Simulation summary

rhombohedral BaTiF6 in No. 166, valence-band holes / HSE06 with spin–orbit coupling / highest power factor over relaxation time (300 K) 9.6 ×10¹⁰ W/(m K² s) / highest power factor over relaxation time (600 K) 22 ×10¹⁰ W/(m K² s) / highest power factor over relaxation time (900 K) 29 ×10¹⁰ W/(m K² s)
chalcopyrite MgSnP2, conduction-band electrons / HSE06 with spin–orbit coupling / highest power factor over relaxation time (with a coefficient of at least 100 microvolt per K, 300 K) 1.6 ×10¹⁰ W/(m K² s)
C12H24MgO2 in P-1, holes / r2SCAN with spin–orbit coupling (remark: The holes are so heavy that they may hop rather than move in bands, which the calculation assumes) / highest power factor over relaxation time (300 K) 1.3 ×10¹⁰ W/(m K² s) / highest power factor over relaxation time (600 K) 0.71 ×10¹⁰ W/(m K² s) / highest power factor over relaxation time (900 K) 0.70 ×10¹⁰ W/(m K² s)
monoclinic Mg(H2PO4)2·2H2O in No. 14, conduction-band electrons / r2SCAN with spin–orbit coupling / highest power factor over relaxation time (300 K) 3.0 ×10¹⁰ W/(m K² s) / highest power factor over relaxation time (600 K) 8.2 ×10¹⁰ W/(m K² s) / highest power factor over relaxation time (900 K) 15 ×10¹⁰ W/(m K² s)
kappa-Ga2O3, conduction-band electrons / r2SCAN with spin–orbit coupling / highest power factor over relaxation time (300 K) 2.1 ×10¹⁰ W/(m K² s) / highest power factor over relaxation time (600 K) 5.8 ×10¹⁰ W/(m K² s) / highest power factor over relaxation time (900 K) 10 ×10¹⁰ W/(m K² s)
rhombohedral Bi2GeSe4 in No. 166, conduction-band electrons / HSE06 with spin–orbit coupling / highest power factor over relaxation time (300 K) 1.8 ×10¹⁰ W/(m K² s) / highest power factor over relaxation time (600 K) 7.9 ×10¹⁰ W/(m K² s) / highest power factor over relaxation time (900 K) 24 ×10¹⁰ W/(m K² s)
cubic ZnBe3Se4 in No. 215, conduction-band electrons / HSE06 with spin–orbit coupling / highest power factor over relaxation time (300 K) 9.5 ×10¹⁰ W/(m K² s) / highest power factor over relaxation time (600 K) 26 ×10¹⁰ W/(m K² s) / highest power factor over relaxation time (900 K) 46 ×10¹⁰ W/(m K² s)
tetragonal Hg4Te2SeS in No. 121, valence-band holes / r2SCAN with spin–orbit coupling (remark: The undoped crystal's own electrons and holes change the coefficient by 10 μV/K or more up to 10¹⁹ per cm³ at 300 K, up to 10²⁰ at 600 K and up to 10²⁰ at 900 K, and the second set's often at heavier doping and lower temperature too. Those values, of which some even have their sign reversed, hang on the gap, and on giving electrons and holes the same relaxation time. r2SCAN usually makes a gap too narrow. HSE06 gives these bands no gap) / highest power factor over relaxation time (300 K) 5.0 ×10¹⁰ W/(m K² s) / highest power factor over relaxation time (600 K) 20 ×10¹⁰ W/(m K² s) / highest power factor over relaxation time (900 K) 39 ×10¹⁰ W/(m K² s)
Mg4P6N12S in I-43m, electrons / r2SCAN with spin–orbit coupling / highest power factor over relaxation time (with a coefficient of at least 100 microvolt per K, 900 K) 13 ×10¹⁰ W/(m K² s)
monoclinic La2PdS3 in No. 15, conduction-band electrons / r2SCAN with spin–orbit coupling / highest power factor over relaxation time (300 K) 3.1 ×10¹⁰ W/(m K² s) / highest power factor over relaxation time (600 K) 8.7 ×10¹⁰ W/(m K² s) / highest power factor over relaxation time (900 K) 15 ×10¹⁰ W/(m K² s)
2H-LiNbS2, valence-band holes / r2SCAN with spin–orbit coupling (remark: The undoped crystal's own electrons and holes change the coefficient by 10 μV/K or more up to 10¹⁸ per cm³ at 900 K, and the second set's often at heavier doping and lower temperature too. Those values hang on the gap, and on giving electrons and holes the same relaxation time. r2SCAN usually makes a gap too narrow. HSE06 gives these bands a gap of 1.13 eV) / highest power factor over relaxation time (300 K) 4.0 ×10¹⁰ W/(m K² s) / highest power factor over relaxation time (600 K) 14 ×10¹⁰ W/(m K² s) / highest power factor over relaxation time (900 K) 29 ×10¹⁰ W/(m K² s)
tetragonal CuGa3As2Te2 in No. 115, valence-band holes / HSE06 with spin–orbit coupling / highest power factor over relaxation time (with a coefficient of at least 100 microvolt per K, 300 K) 5.2 ×10¹⁰ W/(m K² s) / highest power factor over relaxation time (with a coefficient of at least 100 microvolt per K, 600 K) 24 ×10¹⁰ W/(m K² s)
Sr2CdTeO6 in P21/c, electrons / HSE06 with spin–orbit coupling / highest power factor over relaxation time (300 K) 2.6 ×10¹⁰ W/(m K² s) / highest power factor over relaxation time (600 K) 7.2 ×10¹⁰ W/(m K² s) / highest power factor over relaxation time (900 K) 13 ×10¹⁰ W/(m K² s)
MgSnAsP in I212121, holes / r2SCAN with spin–orbit coupling / highest power factor over relaxation time (with a coefficient of at least 100 microvolt per K, 300 K) 11 ×10¹⁰ W/(m K² s)
hydrophilite (CaCl2), conduction-band electrons / r2SCAN with spin–orbit coupling / highest power factor over relaxation time (with a coefficient of at least 100 microvolt per K, 300 K) 4.3 ×10¹⁰ W/(m K² s)
scheelite-type KReO4, valence-band holes / HSE06 with spin–orbit coupling (remark: The holes are so heavy that they may hop rather than move in bands, which the calculation assumes) / highest power factor over relaxation time (300 K) 12 ×10¹⁰ W/(m K² s) / highest power factor over relaxation time (600 K) 15 ×10¹⁰ W/(m K² s) / highest power factor over relaxation time (900 K) 15 ×10¹⁰ W/(m K² s)